Relaxed structures from a DFT study of Pt on Al's site in YAl3N4 (Cm)

They can include metastable forms and reference structures, such as a clean host or a free molecule. Learned potentials proposed many of the starting structures, and made any amorphous part.

A periodic cell (Al26N36PtY9, charge -3), relaxed in HSE06 with forces of up to 0.16 eV/Å left:
72
Lattice="0 -9.8123 0 9.1326 0 5.0285 -8.6343 -4.9061 5.0669" pbc="T T T"
N 0.105 -8.151 1.261
N 0.184 -4.86 1.266
N 0.104 -1.618 1.262
N 2.634 -9.808 1.506
Al 1.799 -8.185 2.024
Al 1.882 -4.879 2.03
Al 1.791 -1.619 2.034
Al -1.346 -8.167 2.392
Al -1.298 -4.882 2.392
Al -1.338 -1.622 2.406
Al 4.387 -9.832 2.47
N -1.177 -6.512 3.345
N -1.218 -9.793 3.427
N 4.672 -4.946 3.443
N -1.156 -3.263 3.383
N 4.655 -8.194 3.466
N 4.67 -1.658 3.459
N 1.301 -8.197 3.838
N 1.343 -4.88 3.878
N 1.298 -1.589 3.864
N -4.44 -12.978 3.988
N -4.607 -9.809 3.959
N -4.482 -6.637 3.974
N 7.152 -3.369 3.984
N 7.096 -9.793 4.196
Al 0.455 -6.552 4.321
Al 0.407 -9.791 4.416
Al 0.461 -3.221 4.425
Al -5.451 -11.46 4.463
Al -5.458 -8.165 4.468
Al 6.29 -8.18 4.491
Al 6.301 -4.959 4.472
Al 6.319 -1.65 4.451
Al -5.159 -4.899 4.687
Y 3.161 -11.45 5.054
Y -2.7 -9.864 5.051
Y 3.138 -8.139 5.066
Y -2.526 -6.578 5.119
Y 3.212 -4.895 5.072
Y -2.489 -3.32 5.153
N -3.451 -4.944 5.968
N 0.349 -6.852 6.18
N 0.336 -12.804 6.338
N -2.538 -11.462 6.449
N 3.374 -9.798 6.362
N -2.577 -8.258 6.418
N 3.43 -6.523 6.394
N 3.453 -3.253 6.378
N -5.81 -11.451 6.494
N 0.132 -9.798 6.529
N -5.802 -8.16 6.507
N 6.02 -8.167 6.519
N 6.058 -4.915 6.506
N 6.035 -1.637 6.528
Al -0.776 -11.443 7.113
Al 5.082 -9.81 7.114
Al -0.837 -8.167 7.137
Al 5.11 -6.55 7.167
Al 5.129 -3.248 7.165
Al -4.055 -11.486 7.513
Al 1.909 -9.804 7.498
Al -4.049 -8.187 7.519
Al 1.922 -6.496 7.509
Pt -0.627 -5.626 7.526
Al 1.942 -3.272 7.471
N 2.062 -11.441 8.483
N 2.059 -8.171 8.477
N 2.263 -4.863 8.521
N -1.418 -11.473 9.011
Y 0.525 -11.417 10.044
Y 0.483 -8.138 9.999
Y 0.591 -4.888 9.97

A periodic cell (Al26N36PtY9, charge +1, net moment 2 μB), relaxed in HSE06 with forces of up to 0.14 eV/Å left:
72
Lattice="0 -9.8123 0 9.1326 0 5.0285 -8.6343 -4.9061 5.0669" pbc="T T T"
N 0.155 -8.176 1.335
N 0.141 -4.909 1.344
N 0.153 -1.643 1.334
Al 1.87 -8.175 2.066
Al 1.855 -4.907 2.074
Al 1.869 -1.639 2.065
Al -1.344 -4.911 2.446
Al -1.333 -8.177 2.452
Al -1.333 -1.643 2.453
Al 4.601 0 2.532
N -1.218 -9.816 3.425
N 4.681 -8.151 3.443
N 4.711 -4.907 3.421
N 4.679 -1.662 3.444
N -1.241 -6.546 3.453
N -1.243 -3.277 3.453
N 1.294 -8.187 3.919
N 1.293 -4.906 3.944
N 1.291 -1.626 3.917
N -4.618 -9.812 3.966
N -4.636 -6.52 3.981
N -4.638 -3.293 3.979
N 7.078 -9.814 4.077
Al 0.399 -9.813 4.434
Al 0.41 -6.558 4.398
Al 0.408 -3.257 4.396
Al -5.509 -11.441 4.489
Al -5.509 -8.183 4.49
Al 6.271 -8.117 4.493
Al -5.546 -4.907 4.474
Al 6.32 -4.907 4.454
Al 6.271 -1.697 4.493
Y 3.184 -11.457 5.05
Y -2.698 -9.809 5.038
Y 3.221 -4.912 5.04
Y -8.624 -11.445 5.063
Y 9.083 -9.816 5.053
Y -8.624 -8.185 5.062
Y 3.189 -8.173 5.051
Y -2.703 -6.511 5.086
Y -2.707 -3.293 5.085
N 0.215 -12.914 6.421
N -2.569 -11.457 6.378
N 3.358 -9.816 6.376
N -2.569 -8.16 6.378
N 0.214 -6.71 6.424
N 3.384 -6.539 6.385
N 3.385 -3.281 6.382
N -5.816 -11.444 6.513
N 0.106 -9.811 6.503
N -5.815 -8.182 6.514
N 6.029 -8.168 6.509
N -5.774 -4.907 6.504
N -2.457 -4.901 6.543
N 6.036 -4.908 6.497
N 6.031 -1.647 6.51
Al -0.866 -11.405 7.132
Al 5.062 -9.814 7.122
Al -0.867 -8.216 7.133
Al 5.078 -6.536 7.131
Al 5.078 -3.28 7.13
Pt -0.644 -4.9 7.276
Al -4.057 -11.438 7.497
Al 1.89 -9.815 7.501
Al -4.057 -8.188 7.497
Al 1.918 -6.595 7.485
Al 1.92 -3.223 7.484
N 1.861 -4.908 8.407
N 2.014 -11.44 8.496
N 2.015 -8.19 8.496
N -1.421 -11.445 9.002
N -1.422 -8.18 9.002

A periodic cell (Al26N36PtY9, charge -1, net moment 2 μB), relaxed in HSE06 with forces of up to 0.15 eV/Å left:
72
Lattice="0 -9.8123 0 9.1326 0 5.0285 -8.6343 -4.9061 5.0669" pbc="T T T"
N 0.124 -8.215 1.263
N 0.17 -4.905 1.309
N 0.123 -1.598 1.264
Al 1.826 -8.202 2.033
Al 1.826 -1.608 2.032
Al 1.875 -4.904 2.053
Al -1.327 -8.182 2.423
Al -1.31 -4.909 2.42
Al -1.327 -1.634 2.425
Al 4.466 -9.813 2.545
N -1.233 -9.814 3.429
N -1.186 -6.538 3.401
N 4.723 -4.907 3.399
N -1.189 -3.279 3.402
N 4.616 -8.131 3.49
N 4.616 -1.682 3.491
N 1.273 -8.197 3.867
N 1.345 -4.904 3.914
N 1.271 -1.612 3.866
N -4.613 -9.811 3.975
N -4.577 -6.539 3.996
N -4.576 -3.272 3.997
N 6.977 -9.81 4.122
Al 0.39 -9.811 4.408
Al 0.433 -6.546 4.41
Al 6.34 -4.905 4.424
Al 0.432 -3.265 4.41
Al -5.488 -11.455 4.483
Al -5.49 -8.168 4.483
Al 6.243 -8.149 4.499
Al -5.483 -4.906 4.517
Al 6.244 -1.659 4.499
Y 3.259 -4.908 5.035
Y 3.117 -11.472 5.077
Y -2.695 -9.816 5.065
Y 3.121 -8.158 5.078
Y -2.635 -6.503 5.075
Y -2.633 -3.309 5.077
N 0.299 -12.895 6.367
N -2.554 -11.468 6.396
N 3.371 -9.815 6.377
N -2.554 -8.158 6.394
N 0.3 -6.73 6.365
N 3.419 -6.522 6.391
N 3.42 -3.294 6.392
N -5.817 -11.454 6.495
N 0.123 -9.812 6.501
N -5.816 -8.168 6.495
N 6.024 -8.158 6.543
N -5.846 -4.905 6.531
N -2.803 -4.907 6.453
N 6.063 -4.906 6.483
N 6.027 -1.653 6.542
Al -0.822 -11.452 7.113
Al 5.076 -9.813 7.125
Al -0.823 -8.171 7.112
Al 5.102 -6.535 7.147
Pt -0.848 -4.911 7.087
Al 5.103 -3.276 7.147
Al -4.056 -11.46 7.501
Al 1.903 -9.815 7.504
Al -4.055 -8.166 7.501
Al 1.928 -6.54 7.481
Al 1.928 -3.278 7.481
N 2.035 -11.455 8.482
N 2.034 -8.176 8.481
N 2.051 -4.909 8.484
N -1.416 -11.459 8.998
N -1.417 -8.162 8.998
Y 0.396 -4.907 9.953
Y 0.518 -11.451 10.069
Y 0.517 -8.172 10.068

A periodic cell (Al26N36PtY9, net moment 3 μB), relaxed in HSE06:
72
Lattice="0 -9.8123 0 9.1326 0 5.0285 -8.6343 -4.9061 5.0669" pbc="T T T"
N 0.136 -8.207 1.298
N 0.158 -4.908 1.339
N 0.135 -1.609 1.297
Al 1.839 -8.193 2.058
Al 1.865 -4.906 2.076
Al 1.839 -1.619 2.056
Al -1.329 -8.188 2.437
Al -1.326 -4.91 2.442
Al -1.329 -1.631 2.437
Al 4.511 -9.813 2.516
N -1.226 -9.816 3.44
N -1.206 -6.546 3.428
N 4.712 -4.907 3.424
N -1.207 -3.274 3.427
N 4.656 -8.15 3.467
N 4.655 -1.664 3.468
N 1.282 -8.191 3.91
N 1.312 -4.905 3.948
N 1.281 -1.62 3.908
N -4.616 -9.812 3.981
N -4.608 -6.544 3.987
N -4.609 -3.268 3.987
N 7.061 -9.812 4.071
Al 0.393 -9.812 4.436
Al 0.42 -6.556 4.415
Al 0.418 -3.256 4.414
Al -5.503 -11.445 4.498
Al -5.502 -8.18 4.499
Al 6.268 -8.143 4.489
Al -5.497 -4.906 4.51
Al 6.326 -4.906 4.452
Al 6.267 -1.668 4.489
Y 3.235 -4.91 5.048
Y 3.164 -11.457 5.064
Y -8.62 -11.447 5.065
Y -2.699 -9.811 5.065
Y -8.62 -8.181 5.065
Y 3.166 -8.173 5.064
Y -2.682 -6.531 5.062
Y -2.681 -3.281 5.062
N 0.241 -12.912 6.441
N -2.562 -11.459 6.402
N 3.363 -9.816 6.388
N -2.562 -8.165 6.402
N 0.24 -6.712 6.443
N 3.398 -6.539 6.388
N -2.714 -4.905 6.43
N 3.397 -3.28 6.387
N -5.819 -11.451 6.519
N 0.114 -9.812 6.514
N -5.818 -8.174 6.519
N 6.026 -8.17 6.523
N -5.826 -4.906 6.535
N 6.045 -4.907 6.5
N 6.028 -1.645 6.522
Al -0.852 -11.417 7.142
Al 5.068 -9.814 7.133
Al -0.852 -8.206 7.143
Al 5.088 -6.542 7.14
Pt -0.762 -4.906 7.066
Al 5.087 -3.273 7.14
Al -4.056 -11.452 7.511
Al 1.897 -9.815 7.514
Al -4.056 -8.176 7.511
Al 1.944 -6.56 7.514
Al 1.943 -3.258 7.514
N 2.023 -11.445 8.503
N 2.023 -8.185 8.503
N 2.038 -4.909 8.481
N -1.42 -11.45 9.014
N -1.42 -8.173 9.014
Y 0.449 -4.907 10.007

A periodic cell (Al26N36PtY9, charge +3), relaxed in DD-RSH-CAM with forces of up to 0.52 eV/Å left:
72
Lattice="0 -9.8123 0 9.1326 0 5.0285 -8.6343 -4.9061 5.0669" pbc="T T T"
N 0.12 -8.242 1.245
N 0.117 -1.577 1.244
N 0.121 -4.908 1.361
Al 1.826 -8.175 2.012
Al 1.824 -1.637 2.011
Al 1.845 -4.906 2.055
Al -1.341 -8.194 2.421
Al -1.373 -4.91 2.438
Al -1.341 -1.624 2.422
Al 4.329 -9.813 2.695
N -1.244 -9.815 3.401
N 4.61 -8.131 3.444
N 4.722 -4.906 3.381
N 4.607 -1.681 3.446
N -1.296 -6.566 3.464
N -1.3 -3.256 3.467
N 1.264 -8.194 3.847
N 1.261 -1.617 3.844
N -4.597 -9.812 3.949
N 6.796 -9.813 3.902
N 1.298 -4.905 3.925
N -4.538 -6.526 4.032
N -4.541 -3.283 4.029
Al 0.403 -6.572 4.305
Al 0.401 -3.241 4.304
Al 0.376 -9.812 4.365
Al 6.323 -4.905 4.432
Al -5.471 -11.437 4.496
Al -5.47 -8.186 4.495
Al 6.167 -8.019 4.537
Al -5.491 -4.906 4.507
Al 6.166 -1.793 4.539
Y -2.689 -9.811 5.02
Y 3.248 -4.909 5.035
Y 3.092 -11.495 5.089
Y -8.608 -11.438 5.055
Y -8.609 -8.191 5.053
Y 3.1 -8.138 5.088
Y -2.65 -6.418 5.181
Y -2.657 -3.389 5.182
N 3.354 -9.817 6.345
N -2.567 -11.513 6.356
N -2.568 -8.107 6.356
N 0.289 -6.707 6.361
N 3.434 -6.515 6.411
N 3.436 -3.304 6.409
N 0.294 -3.102 6.361
N -5.838 -11.444 6.492
N 0.104 -9.81 6.503
N -5.839 -8.18 6.49
N 6.029 -8.171 6.477
N -5.74 -4.907 6.521
N 6.054 -4.909 6.476
N 6.031 -1.643 6.48
Pt -0.461 -4.902 6.678
Al -0.857 -11.388 7.122
Al 5.053 -9.813 7.102
Al -0.858 -8.231 7.122
Al 5.123 -6.527 7.162
Al 5.125 -3.288 7.16
Al -4.101 -11.43 7.464
Al 1.93 -9.814 7.521
Al -4.102 -8.195 7.463
Al 2.036 -6.56 7.571
N -1.985 -4.911 7.643
Al 2.04 -3.256 7.574
N 2.051 -11.443 8.502
N 2.052 -8.184 8.501
N 2.019 -4.909 8.544
N -1.423 -11.462 8.978
N -1.424 -8.16 8.978
Y 0.309 -4.908 9.951

A periodic cell (Al26N36PtY9, charge +2, net moment 1 μB), relaxed in DD-RSH-CAM with forces of up to 0.35 eV/Å left:
72
Lattice="0 -9.8123 0 9.1326 0 5.0285 -8.6343 -4.9061 5.0669" pbc="T T T"
N 0.117 -8.252 1.223
N 0.114 -1.565 1.221
N 0.12 -4.908 1.389
Al 1.825 -8.189 2.005
Al 1.823 -1.623 2.002
Al 1.837 -4.907 2.087
Al -1.337 -8.197 2.413
Al -1.336 -1.618 2.414
Al -1.375 -4.91 2.466
Al 4.383 -9.817 2.676
N -1.234 -9.813 3.398
N 4.607 -8.129 3.44
N 4.704 -4.909 3.403
N 4.598 -1.69 3.449
N -1.296 -6.58 3.472
N -1.299 -3.239 3.472
N 6.802 -9.82 3.824
N 1.27 -8.202 3.834
N 1.264 -1.605 3.829
N -4.597 -9.811 3.947
N 1.284 -4.903 3.988
N -4.523 -3.281 4.048
N -4.516 -6.527 4.051
Al 0.381 -9.81 4.374
Al 0.389 -6.606 4.36
Al 6.321 -4.908 4.438
Al 0.387 -3.204 4.353
Al -5.467 -11.441 4.5
Al -5.466 -8.179 4.5
Al 6.186 -8.047 4.498
Al -5.484 -4.907 4.492
Al 6.181 -1.772 4.505
Y -2.687 -9.81 5.013
Y 3.088 -11.491 5.084
Y -8.612 -11.428 5.062
Y -8.614 -8.201 5.061
Y 3.101 -8.139 5.08
Y 3.249 -4.908 5.072
Y -2.614 -6.412 5.238
Y -2.625 -3.395 5.23
N 3.351 -9.815 6.345
N 0.268 -12.781 6.37
N -2.58 -11.492 6.366
N -2.584 -8.132 6.369
N 0.255 -6.832 6.374
N 3.427 -6.531 6.428
N 3.431 -3.286 6.427
N -5.845 -11.44 6.503
N 0.106 -9.808 6.506
N -5.847 -8.185 6.503
N 6.032 -8.177 6.465
N -5.73 -4.908 6.519
N 6.048 -4.909 6.489
N 6.033 -1.637 6.47
Pt -0.356 -4.892 6.556
Al -0.844 -11.379 7.115
Al 5.054 -9.813 7.095
Al -0.848 -8.239 7.118
Al 5.123 -6.534 7.178
Al 5.125 -3.279 7.177
Al -4.107 -11.426 7.472
Al 1.92 -9.811 7.521
Al -4.11 -8.202 7.474
Al 1.978 -6.586 7.543
N -1.998 -4.935 7.525
Al 1.987 -3.227 7.548
N 2.053 -11.433 8.518
N 2.053 -8.189 8.517
N 2.015 -4.908 8.517
N -1.423 -11.453 8.984
N -1.427 -8.174 8.987
Y 0.289 -4.907 9.894

A periodic cell (Al26N36PtY9, charge +1), relaxed in DD-RSH-CAM with forces of up to 0.27 eV/Å left:
72
Lattice="0 -9.8123 0 9.1326 0 5.0285 -8.6343 -4.9061 5.0669" pbc="T T T"
N 0.143 -8.193 1.318
N 0.148 -4.907 1.318
N 0.142 -1.623 1.318
Al 1.864 -4.906 2.045
Al 1.852 -8.182 2.063
Al 1.851 -1.633 2.062
Al -1.33 -4.907 2.426
Al -1.329 -8.174 2.452
Al -1.328 -1.641 2.454
Al 4.521 -9.811 2.591
N -1.23 -9.814 3.433
N -1.224 -6.535 3.443
N 4.733 -4.905 3.394
N -1.227 -3.284 3.447
N 4.638 -8.127 3.475
N 4.636 -1.682 3.478
N 1.282 -8.188 3.914
N 1.332 -4.908 3.9
N 1.276 -1.628 3.913
N -4.618 -9.814 3.97
N -4.606 -6.521 3.997
N -4.607 -3.292 3.995
N 6.985 -9.812 4.071
Al 0.389 -9.813 4.418
Al 0.432 -6.533 4.373
Al 6.332 -4.907 4.432
Al 0.43 -3.286 4.373
Al -5.5 -11.45 4.48
Al -5.498 -8.176 4.48
Al 6.238 -8.116 4.502
Al -5.533 -4.908 4.506
Al 6.238 -1.696 4.504
Y 9.031 -9.813 5.015
Y 3.245 -4.909 5.016
Y -8.613 -11.456 5.054
Y 3.147 -11.476 5.08
Y -2.701 -9.807 5.051
Y 3.153 -8.159 5.08
Y -2.679 -6.501 5.084
Y -2.683 -3.309 5.086
N -2.555 -11.48 6.376
N 3.37 -9.817 6.376
N -2.556 -8.14 6.378
N 0.252 -6.589 6.384
N 3.407 -6.515 6.39
N 3.408 -3.306 6.391
N 0.253 -3.227 6.386
N -5.817 -11.45 6.498
N 0.113 -9.813 6.508
N -5.818 -8.175 6.497
N 6.029 -8.162 6.522
N -5.786 -4.908 6.54
N 6.053 -4.909 6.489
N 6.031 -1.652 6.525
N -2.586 -4.907 6.602
Al -0.858 -11.435 7.134
Al 5.069 -9.814 7.127
Al -0.859 -8.19 7.134
Al 5.092 -6.53 7.141
Al 5.093 -3.287 7.141
Pt -0.77 -4.91 7.239
Al -4.056 -11.446 7.493
Al 1.911 -9.813 7.505
Al -4.058 -8.176 7.494
Al 1.961 -6.54 7.507
Al 1.962 -3.275 7.509
N 2.02 -11.454 8.477
N 2.021 -8.172 8.476
N 1.95 -4.908 8.499
N -1.414 -11.459 8.999
N -1.415 -8.164 8.998
Y 0.519 -8.171 10.081

A periodic cell (Al26N36PtY9, net moment 1 μB), relaxed in DD-RSH-CAM with forces of up to 0.11 eV/Å left:
72
Lattice="0 -9.8123 0 9.1326 0 5.0285 -8.6343 -4.9061 5.0669" pbc="T T T"
N 0.145 -8.168 1.324
N 0.148 -4.898 1.322
N 0.141 -1.636 1.325
Al 1.863 -8.18 2.054
Al 1.858 -4.901 2.062
Al 1.859 -1.629 2.056
Al -1.326 -4.905 2.438
Al -1.332 -8.162 2.454
Al -1.332 -1.651 2.459
Al 4.585 -9.815 2.554
N -1.219 -9.811 3.422
N -1.215 -6.533 3.441
N 4.721 -4.905 3.415
N 4.655 -8.137 3.467
N -1.223 -3.282 3.453
N 4.656 -1.675 3.474
N 1.299 -8.2 3.884
N 1.321 -4.902 3.919
N 1.293 -1.615 3.89
N -4.62 -9.812 3.973
N -4.618 -6.515 3.996
N -4.617 -3.3 4
N 7.003 -9.789 4.166
Al 0.401 -9.811 4.413
Al 0.431 -6.559 4.396
Al 6.334 -4.898 4.435
Al 0.424 -3.255 4.41
Al -5.505 -11.453 4.482
Al -5.506 -8.173 4.48
Al 6.254 -8.113 4.511
Al -5.548 -4.91 4.484
Al 6.259 -1.674 4.509
Y -2.694 -9.819 5.045
Y 9.042 -9.807 5.043
Y 3.234 -4.908 5.037
Y 3.153 -11.47 5.069
Y 3.158 -8.163 5.064
Y -2.668 -6.51 5.094
Y -2.67 -3.323 5.111
N 0.261 -6.727 6.332
N 0.255 -12.897 6.36
N -2.565 -11.468 6.383
N 3.365 -9.816 6.373
N -2.563 -8.167 6.381
N 3.395 -6.525 6.392
N 3.391 -3.295 6.399
N -5.814 -11.444 6.505
N 0.114 -9.814 6.502
N -5.812 -8.175 6.505
N 6.018 -8.149 6.546
N -5.794 -4.906 6.509
N 6.045 -4.902 6.499
N 6.022 -1.655 6.543
N -2.523 -4.928 6.569
Al -0.844 -11.438 7.111
Al 5.063 -9.81 7.129
Al -0.839 -8.187 7.102
Al 5.079 -6.526 7.146
Al 5.078 -3.282 7.149
Pt -0.706 -4.981 7.349
Al -4.052 -11.443 7.502
Al 1.897 -9.819 7.498
Al -4.048 -8.18 7.503
Al 1.893 -6.582 7.45
Al 1.886 -3.245 7.458
N 1.853 -4.918 8.421
N 2.02 -11.452 8.485
N 2.02 -8.184 8.479
N -1.417 -11.445 8.999
N -1.417 -8.161 8.994
Y 0.512 -11.444 10.079
Y 0.513 -8.169 10.074

A periodic cell (Al26N36PtY9, charge -1), relaxed in DD-RSH-CAM with forces of up to 0.13 eV/Å left:
72
Lattice="0 -9.8123 0 9.1326 0 5.0285 -8.6343 -4.9061 5.0669" pbc="T T T"
N 0.143 -8.182 1.286
N 0.167 -4.877 1.327
N 0.13 -1.574 1.26
Al 1.856 -8.18 2.038
Al 1.843 -1.587 2.024
Al 1.872 -4.882 2.07
Al -1.313 -8.161 2.443
Al -1.307 -1.62 2.444
Al -1.3 -4.884 2.452
Al 4.508 -9.831 2.575
N -1.21 -9.79 3.431
N -1.19 -6.521 3.44
N 4.716 -4.921 3.433
N -1.186 -3.251 3.443
N 4.626 -8.135 3.484
N 4.608 -1.701 3.52
N 1.29 -1.566 3.833
N 1.297 -8.172 3.864
N 1.342 -4.874 3.926
N -4.6 -9.805 3.982
N -4.597 -6.525 4
N -4.533 -3.274 4.039
N 7.198 -3.295 3.967
N 6.947 -9.805 4.112
Al 0.409 -9.783 4.407
Al 0.452 -6.533 4.391
Al 0.449 -3.2 4.438
Al -5.473 -11.453 4.498
Al -5.485 -8.174 4.498
Al 6.244 -8.125 4.49
Al -5.5 -4.885 4.502
Al 6.337 -4.924 4.454
Al 6.234 -1.683 4.519
Y 3.088 -11.475 5.109
Y -8.606 -11.422 5.054
Y -2.682 -9.848 5.056
Y 3.137 -8.158 5.077
Y -2.67 -6.548 5.092
Y 3.246 -4.892 5.063
Y -2.585 -3.355 5.158
N 0.381 -12.736 6.327
N 0.314 -6.775 6.331
N -2.538 -11.481 6.414
N 3.375 -9.807 6.385
N -2.584 -8.209 6.393
N 3.429 -6.525 6.396
N 3.441 -3.29 6.43
N -5.807 -11.434 6.511
N 0.121 -9.774 6.523
N -5.813 -8.16 6.506
N 6.038 -8.153 6.546
N -5.801 -4.889 6.52
N 6.073 -4.908 6.521
N -2.667 -4.97 6.563
N 6.042 -1.644 6.561
Al -0.776 -11.435 7.096
Al 5.078 -9.808 7.134
Al -0.856 -8.192 7.129
Al 5.109 -6.528 7.153
Al 5.117 -3.27 7.18
Pt -0.911 -5.479 7.332
Al -4.044 -11.452 7.512
Al 1.905 -9.809 7.514
Al -4.059 -8.186 7.525
Al 1.975 -6.545 7.512
Al 1.892 -3.237 7.455
N 2.055 -11.439 8.513
N 2.047 -8.174 8.498
N 2.014 -4.892 8.485
N -1.402 -11.461 9.005
Y 0.386 -14.68 9.99
Y 0.511 -8.154 10.07

A periodic cell (Al26N36PtY9, charge -2, net moment 1 μB), relaxed in DD-RSH-CAM with forces of up to 0.23 eV/Å left:
72
Lattice="0 -9.8123 0 9.1326 0 5.0285 -8.6343 -4.9061 5.0669" pbc="T T T"
N 0.135 -8.183 1.271
N 0.171 -4.868 1.309
N 0.124 -1.577 1.259
Al 1.843 -8.19 2.028
Al 1.832 -1.586 2.021
Al 1.871 -4.877 2.062
Al -1.317 -8.159 2.426
Al -1.296 -4.881 2.441
Al -1.313 -1.615 2.437
Al 4.511 -9.835 2.532
N -1.212 -9.784 3.433
N -1.175 -6.514 3.408
N 4.699 -4.933 3.446
N -1.172 -3.25 3.428
N 4.629 -8.15 3.487
N 4.615 -1.696 3.515
N 1.3 -8.18 3.849
N 1.29 -1.564 3.836
N 1.343 -4.871 3.913
N -4.524 -13.067 4.038
N -4.604 -9.799 3.987
N -4.575 -6.533 4.012
N 7.173 -3.324 3.987
N 6.96 -9.802 4.211
Al 0.406 -9.779 4.408
Al 0.45 -6.538 4.381
Al 0.451 -3.2 4.437
Al -5.471 -11.451 4.498
Al -5.486 -8.161 4.498
Al 6.247 -8.144 4.511
Al -5.463 -4.885 4.512
Al 6.322 -4.938 4.468
Al 6.249 -1.672 4.515
Y 3.099 -11.461 5.098
Y -2.684 -9.861 5.063
Y 3.131 -8.143 5.08
Y -2.629 -6.557 5.094
Y 3.232 -4.886 5.075
Y -2.571 -3.354 5.151
N 0.382 -12.737 6.33
N 0.344 -6.809 6.278
N -2.54 -11.481 6.43
N 3.369 -9.796 6.386
N -2.589 -8.231 6.406
N 3.422 -6.516 6.407
N 3.446 -3.269 6.419
N -5.809 -11.436 6.51
N 0.117 -9.775 6.536
N -5.811 -8.157 6.512
N -2.735 -4.979 6.468
N -5.83 -4.891 6.52
N 6.063 -4.907 6.531
N 6.021 -8.145 6.569
N 6.032 -1.645 6.581
Al -0.779 -11.436 7.105
Al 5.074 -9.803 7.137
Al -0.858 -8.165 7.139
Al 5.097 -6.525 7.172
Al 5.117 -3.261 7.186
Pt -0.881 -5.535 7.405
Al -4.046 -11.464 7.521
Al 1.901 -9.8 7.517
Al -4.054 -8.188 7.533
Al 1.918 -6.527 7.491
Al 1.903 -3.236 7.459
N 2.058 -11.432 8.511
N 2.046 -8.164 8.499
N 2.084 -4.872 8.48
N -1.412 -11.468 9.018
Y 0.417 -4.878 9.949
Y 0.525 -11.423 10.076
Y 0.495 -8.145 10.05

A periodic cell (Al26N36PtY9, charge -3), relaxed in DD-RSH-CAM with forces of up to 0.22 eV/Å left:
72
Lattice="0 -9.8123 0 9.1326 0 5.0285 -8.6343 -4.9061 5.0669" pbc="T T T"
N 0.106 -8.151 1.263
N 0.182 -4.864 1.266
N 0.105 -1.623 1.264
N 2.63 -9.807 1.511
Al 1.795 -8.185 2.029
Al 1.877 -4.88 2.033
Al 1.789 -1.617 2.035
Al -1.342 -8.166 2.395
Al -1.292 -4.885 2.398
Al -1.335 -1.625 2.405
Al 4.388 -9.831 2.461
N -1.214 -9.795 3.426
N -1.173 -6.513 3.354
N 4.679 -4.944 3.445
N -1.153 -3.265 3.386
N 4.661 -8.195 3.461
N 4.673 -1.656 3.456
N 1.301 -8.194 3.843
N 1.342 -4.88 3.881
N 1.3 -1.588 3.862
N -4.454 -12.976 3.981
N -4.603 -9.808 3.96
N -4.493 -6.638 3.968
N 7.153 -3.369 3.983
N 7.097 -9.797 4.208
Al 0.453 -6.552 4.334
Al 0.407 -9.791 4.41
Al 0.459 -3.217 4.427
Al -5.453 -11.456 4.461
Al -5.46 -8.168 4.465
Al 6.294 -8.185 4.488
Al 6.305 -4.959 4.47
Al 6.319 -1.649 4.451
Al -5.168 -4.897 4.685
Y 3.16 -11.45 5.051
Y -2.696 -9.857 5.051
Y 3.144 -8.144 5.06
Y -2.543 -6.575 5.112
Y 3.214 -4.897 5.069
Y -2.509 -3.309 5.139
N -3.461 -4.937 5.958
N 0.353 -6.853 6.191
N 0.347 -12.788 6.335
N -2.537 -11.458 6.443
N 3.374 -9.799 6.361
N -2.576 -8.251 6.416
N 3.431 -6.527 6.388
N 3.453 -3.253 6.372
N -5.808 -11.451 6.499
N 0.13 -9.795 6.534
N -5.802 -8.161 6.512
N 6.021 -8.167 6.523
N 6.059 -4.917 6.513
N 6.034 -1.639 6.533
Al -0.775 -11.44 7.107
Al 5.079 -9.811 7.114
Al -0.837 -8.169 7.134
Al 5.105 -6.553 7.164
Al 5.124 -3.247 7.162
Al -4.047 -11.483 7.513
Al 1.913 -9.805 7.497
Al -4.044 -8.187 7.52
Al 1.934 -6.503 7.509
Pt -0.624 -5.643 7.54
Al 1.948 -3.265 7.469
N 2.065 -11.439 8.485
N 2.062 -8.175 8.48
N 2.252 -4.864 8.515
N -1.416 -11.474 9.009
Y 0.526 -11.42 10.044
Y 0.484 -8.14 9.999
Y 0.589 -4.891 9.974

A periodic cell (Al26N36PtY9, charge +1, net moment 2 μB), relaxed in DD-RSH-CAM:
72
Lattice="0 -9.8123 0 9.1326 0 5.0285 -8.6343 -4.9061 5.0669" pbc="T T T"
Y -0.043 -9.816 0.026
N 0.153 -8.175 1.333
N 0.141 -4.908 1.341
N 0.152 -1.644 1.333
Al 1.865 -8.174 2.067
Al 1.851 -4.907 2.073
Al 1.865 -1.64 2.065
Al -1.339 -4.911 2.445
Al -1.329 -8.176 2.452
Al -1.329 -1.643 2.453
N -1.215 -9.816 3.426
N 4.686 -8.153 3.445
N 4.713 -4.907 3.424
N 4.684 -1.661 3.446
N -1.235 -6.546 3.452
N -1.236 -3.276 3.452
N 1.296 -8.187 3.919
N 1.294 -4.906 3.943
N 1.293 -1.625 3.918
N -4.618 -9.812 3.967
N -4.636 -6.521 3.98
N -4.638 -3.292 3.978
N 7.081 -9.813 4.082
Al 0.399 -9.813 4.431
Al 0.412 -6.559 4.394
Al 0.41 -3.256 4.392
Al -5.51 -11.441 4.487
Al -5.51 -8.182 4.488
Al 6.272 -8.117 4.492
Al -5.542 -4.907 4.474
Al 6.32 -4.907 4.452
Al 6.272 -1.696 4.492
Y 3.185 -11.457 5.05
Y -2.698 -9.81 5.039
Y 3.221 -4.911 5.04
Y -8.624 -11.445 5.062
Y -8.624 -8.184 5.061
Y 3.189 -8.173 5.05
Y -2.703 -6.515 5.08
Y -2.706 -3.29 5.079
N 0.218 -12.907 6.422
N -2.569 -11.457 6.378
N 3.357 -9.816 6.375
N -2.569 -8.162 6.378
N 0.217 -6.718 6.424
N 3.382 -6.539 6.383
N 3.382 -3.28 6.38
N -5.816 -11.444 6.517
N 0.104 -9.811 6.508
N -5.816 -8.182 6.518
N 6.027 -8.167 6.513
N -5.781 -4.907 6.507
N -2.473 -4.902 6.528
N 6.035 -4.907 6.501
N 6.029 -1.647 6.513
Al -0.87 -11.403 7.132
Al 5.057 -9.814 7.123
Al -0.871 -8.219 7.133
Al 5.073 -6.535 7.13
Al 5.073 -3.28 7.129
Pt -0.674 -4.899 7.276
Al -4.052 -11.439 7.5
Al 1.895 -9.815 7.503
Al -4.052 -8.188 7.5
Al 1.922 -6.593 7.487
Al 1.925 -3.224 7.487
Al -4.033 -4.907 7.598
N 1.865 -4.908 8.411
N 2.018 -11.441 8.497
N 2.018 -8.189 8.497
N -1.421 -11.445 9.002
N -1.422 -8.18 9.003
